DFT results

According to PET-MAD-S 1.6 (machine-learned potential), GaAlSbAs (P3m1) (remark: doubtful: the cell and its end members may not have kept one structure) has an E<sub>mix</sub> (ref. GaAlSb<sub>2</sub> and GaAlAs<sub>2</sub>, both P3m1) of 12.42 meV atom⁻¹.